Computed values

Q: What does r2SCAN give for substitutional C on the O site (CO) in bixbyite In2O3 (space group Ia-3, #206) (in the q = +4 charge state) (remark: such values missed their lab check; metastable, as the same atoms form a lower defect)?
A: The initial-state O 1s core-level binding-energy shift relative to the perfect crystal (single atom 3.2 Å from the defect center, lower value of the 2 inequivalent sites at that distance) is 1.57 eV, the initial-state O 1s core-level binding energy shift relative to the pristine crystal for an atom 3.2 Å from the defect center (higher value of 2 inequivalent site types at that distance) is 1.78 eV and the initial-state O 1s core-level binding energy shift relative to the pristine crystal for an atom 3.4 Å from the defect center is 1.67 eV.

Q: What does r2SCAN give for F on O's site next to Zr on Si's site in α-quartz SiO2 (space group P3221) (charge +1) (remark: such values missed their lab check)?
A: The initial-state O 1s core-level binding energy shift relative to the pristine crystal for an atom 4.2 Å from the defect center (higher value of 2 inequivalent site types at that distance) is 0.57 eV, the initial-state Si 2p core-level binding energy shift relative to the pristine crystal for an atom 4.5 Å from the defect center is 1.62 eV, the initial-state Si 2p core-level binding energy shift relative to the pristine crystal for an atom 4.6 Å from the defect center is 1.16 eV, the initial-state Si 2p core-level binding energy shift relative to the pristine crystal for an atom 4.7 Å from the defect center is 1.18 eV, the initial-state O 1s core-level binding energy shift relative to the pristine crystal for an atom 4.8 Å from the defect center is 1.12 eV and the initial-state O 1s core-level binding energy shift relative to the pristine crystal for an atom 6.0 Å from the defect center is 1.25 eV.

Task: estimate the r2SCAN result for Si on Ga's site next to interstitial O in beta-Ga2O3 (space group C2/m) (charge -1, on the Ga site with 4 O at 1.84 to 1.87 Å) (remark: such values missed their lab check).
Answer: initial-state O 1s core-level binding energy shift relative to the pristine crystal for an atom 0.8 Å from the defect center -2.17 eV, initial-state O 1s core-level binding energy shift relative to the pristine crystal for an atom 1.8 Å from the defect center -0.81 eV, initial-state O 1s core-level binding-energy shift relative to the perfect crystal (single atom 1.9 Å from the defect center, lower value of the 2 inequivalent sites at that distance) -0.57 eV, initial-state O 1s core-level binding energy shift relative to the pristine crystal for an atom 1.9 Å from the defect center (higher value of 2 inequivalent site types at that distance) -0.40 eV, initial-state O 1s core-level binding energy shift relative to the pristine crystal for an atom 2.6 Å from the defect center -0.24 eV and initial-state O 1s core-level binding energy shift relative to the pristine crystal for an atom 2.9 Å from the defect center -1.13 eV

Q: What does r2SCAN give for Sb on La's site in hexagonal La2O3 (space group P-3m1) (charge +2, on the O site with 4 La at 2.37 to 2.45 Å) (remark: such values missed their lab check)?
A: The initial-state O 1s core-level binding energy shift relative to the pristine crystal for an atom 1.6 Å from the defect center is -0.12 eV, the initial-state O 1s BE shift vs. the perfect crystal (avg. of 3 atoms, 2.1 Å from defect center) is 0.72 eV, the initial-state O 1s BE shift vs. the perfect crystal (avg. of 3 atoms, 3.7 Å from defect center) is 0.86 eV and the initial-state O 1s BE shift vs. the perfect crystal (avg. of 3 atoms, 3.8 Å from defect center) is 0.03 eV.

Q: What does r2SCAN give for substitutional Ag on the Hf site (AgHf) in baddeleyite-type HfO2 (in the q = -3 charge state) (remark: such values missed their lab check)?
A: The O 1s EB(defective) − EB(pristine), initial state only, single atom, 3rd highest value of 3 kinds of site at 2.3 Å from the defect centre is -1.20 eV, the O 1s BE shift vs. defect-free bulk in the initial-state approximation (single atom 2.3 Å from the defect centre, 2nd highest in value of 3 environments at this distance) is -1.12 eV, the initial-state O 1s BE shift vs. pristine bulk (one atom at 2.3 Å from the defect center, highest-valued of 3 distinct environments there) is -0.99 eV, the initial-state O 1s core-level binding energy shift relative to the pristine crystal for an atom 2.4 Å from the defect center is -0.93 eV, the initial-state O 1s core-level binding-energy shift relative to the perfect crystal (single atom 2.5 Å from the defect center, lower value of the 2 inequivalent sites at that distance) is -1.18 eV and the initial-state O 1s core-level binding energy shift relative to the pristine crystal, averaged over 2 atoms at 2.5 Å from the defect center (higher value of 2 inequivalent site types at that distance) is -1.12 eV.

Q: What does r2SCAN give for H in an interstitial position paired with an O-site vacancy (H_{i}–V_{O}) in rutile SnO2 (space group P4_2/mnm, #136) (in the q = +1 charge state) (remark: such values missed their lab check; the H fills the vacancy)?
A: The initial-state O 1s core-level binding energy shift relative to the pristine crystal for an atom 2.6 Å from the defect center is 0.69 eV, the initial-state O 1s core-level binding energy shift relative to the pristine crystal, averaged over 4 atoms at 2.9 Å from the defect center (lower value of 2 inequivalent site types at that distance) is 0.48 eV, the initial-state O 1s core-level binding energy shift relative to the pristine crystal, averaged over 4 atoms at 2.9 Å from the defect center (higher value of 2 inequivalent site types at that distance) is 0.54 eV, the initial-state O 1s BE shift vs. the perfect crystal (avg. of 2 atoms, 3.2 Å from defect center) is 0.39 eV and the initial-state O 1s core-level binding energy shift relative to the pristine crystal for an atom 3.5 Å from the defect center is 0.29 eV.

Task: estimate the r2SCAN result for an O self-interstitial paired with substitutional Si on the Al site (O_{i}–Si_{Al}) in sapphire (Al2O3) (in the q = -1 charge state) (remark: such values missed their lab check).
Answer: initial-state O 1s core-level binding energy shift relative to the pristine crystal for an atom 3.9 Å from the defect center -1.25 eV, initial-state O 1s core-level binding energy shift relative to the pristine crystal for an atom 4.0 Å from the defect center -0.14 eV, initial-state O 1s core-level binding-energy shift relative to the perfect crystal (single atom 4.1 Å from the defect center, lower value of the 2 inequivalent sites at that distance) -0.81 eV, initial-state O 1s core-level binding energy shift relative to the pristine crystal for an atom 4.1 Å from the defect center (higher value of 2 inequivalent site types at that distance) 0.35 eV, initial-state O 1s core-level binding energy shift relative to the pristine crystal for an atom 4.4 Å from the defect center -0.68 eV and initial-state O 1s core-level binding energy shift relative to the pristine crystal for an atom 5.2 Å from the defect center 0.58 eV

Q: What does r2SCAN give for substitutional Te on the O site (TeO) in monoclinic ZrO2 (charge state 0, at the O site coordinated by 3 Zr at 2.05–2.16 Å) (remark: such values missed their lab check)?
A: The initial-state O 1s core-level binding energy shift relative to the pristine crystal for an atom 3.1 Å from the defect center is 0.03 eV, the initial-state O 1s core-level binding energy shift relative to the pristine crystal for an atom 3.2 Å from the defect center is 0.19 eV, the initial-state O 1s core-level binding energy shift relative to the pristine crystal for an atom 4.2 Å from the defect center is 0.25 eV, the initial-state O 1s core-level binding energy shift relative to the pristine crystal for an atom 4.4 Å from the defect center is 0.34 eV and the initial-state O 1s core-level binding energy shift relative to the pristine crystal for an atom 4.5 Å from the defect center is 0.22 eV.

Q: What does r2SCAN give for a Zr-site vacancy (VZr) in zircon-type ZrSiO4 (in the q = -4 charge state) (remark: such values missed their lab check)?
A: The initial-state O 1s BE shift vs. the perfect crystal (avg. of 4 atoms, 2.2 Å from defect center) is -2.25 eV and the initial-state O 1s BE shift vs. the perfect crystal (avg. of 4 atoms, 2.5 Å from defect center) is -2.00 eV.

Task: estimate the r2SCAN result for a Hf-site vacancy (VHf) in ordered Hf0.5Zr0.5O2 (space group Pc, #7) (polar orthorhombic phase, alternating Hf/Zr (001) layers, charge state -4) (remark: such values missed their lab check).
Answer: initial-state O 1s core-level binding energy shift relative to the pristine crystal for an atom 2.2 Å from the defect center -1.23 eV, initial-state O 1s core-level binding-energy shift relative to the perfect crystal (single atom 2.3 Å from the defect center, lower value of the 2 inequivalent sites at that distance) -1.23 eV, initial-state O 1s core-level binding energy shift relative to the pristine crystal for an atom 2.3 Å from the defect center (higher value of 2 inequivalent site types at that distance) -1.10 eV, initial-state O 1s core-level binding-energy shift relative to the perfect crystal (single atom 2.4 Å from the defect center, lower value of the 2 inequivalent sites at that distance) -1.23 eV, initial-state O 1s core-level binding energy shift relative to the pristine crystal for an atom 2.4 Å from the defect center (higher value of 2 inequivalent site types at that distance) -1.14 eV and initial-state O 1s BE shift vs. the perfect crystal (avg. of 2 atoms, 2.5 Å from defect center) -1.05 eV

Task: estimate the r2SCAN result for an yttrium–oxygen divacancy (VY–VO) in C-type Y2O3 (charge state -1, at the Y site coordinated by 6 O at 2.25–2.33 Å) (remark: such values missed their lab check).
Answer: O 1s BE shift vs. defect-free bulk in the initial-state approximation (single atom 3.7 Å from the defect centre, 2nd highest in value of 3 environments at this distance) 0.07 eV and initial-state O 1s BE shift vs. pristine bulk (one atom at 3.7 Å from the defect center, highest-valued of 3 distinct environments there) 0.21 eV

Q: What does r2SCAN give for substitutional Sn on the Ga site paired with substitutional Li on the Zn site (SnGa–LiZn) in InGaZnO4 (space group P2/m, #10) (0 charge state, Ga and Zn arranged in ordered rows) (remark: such values missed their lab check)?
A: The initial-state O 1s core-level binding energy shift relative to the pristine crystal for an atom 1.3 Å from the defect center is 0.20 eV, the initial-state O 1s core-level binding energy shift relative to the pristine crystal for an atom 1.5 Å from the defect center is 0.12 eV, the initial-state O 1s core-level binding energy shift relative to the pristine crystal for an atom 2.6 Å from the defect center is -0.50 eV, the initial-state O 1s core-level binding-energy shift relative to the perfect crystal (single atom 2.8 Å from the defect center, lower value of the 2 inequivalent sites at that distance) is -0.57 eV, the initial-state O 1s core-level binding energy shift relative to the pristine crystal for an atom 2.8 Å from the defect center (higher value of 2 inequivalent site types at that distance) is 0.34 eV and the initial-state O 1s core-level binding energy shift relative to the pristine crystal for an atom 2.9 Å from the defect center is 0.43 eV.

Q: What does r2SCAN give for H in an interstitial position paired with substitutional Y on the Ti site (H_{i}–Y_{Ti}) in anatase (TiO2) (in the q = 0 charge state) (remark: such values missed their lab check)?
A: The initial-state O 1s core-level binding energy shift relative to the pristine crystal for an atom 3.5 Å from the defect center is -0.32 eV, the initial-state O 1s BE shift vs. the perfect crystal (avg. of 2 atoms, 3.8 Å from defect center) is -0.03 eV, the initial-state O 1s core-level binding energy shift relative to the pristine crystal for an atom 4.1 Å from the defect center is 0.05 eV and the initial-state O 1s core-level binding energy shift relative to the pristine crystal for an atom 5.6 Å from the defect center is -0.20 eV.

Task: estimate the r2SCAN result for a Ge-site vacancy (VGe) in alpha-quartz GeO2 (in the q = -4 charge state) (remark: such values missed their lab check; an unsure alignment).
Answer: initial-state O 1s core-level binding energy shift relative to the pristine crystal for an atom 2.4 Å from the defect center -3.14 eV, initial-state O 1s core-level binding energy shift relative to the pristine crystal for an atom 2.5 Å from the defect center -2.99 eV, initial-state O 1s core-level binding energy shift relative to the pristine crystal for an atom 3.0 Å from the defect center -2.92 eV, initial-state O 1s core-level binding energy shift relative to the pristine crystal for an atom 3.1 Å from the defect center -2.98 eV, initial-state Ge 2p core-level binding energy shift relative to the pristine crystal for an atom 3.3 Å from the defect center -2.37 eV and initial-state Ge 2p core-level binding energy shift relative to the pristine crystal for an atom 3.4 Å from the defect center -2.38 eV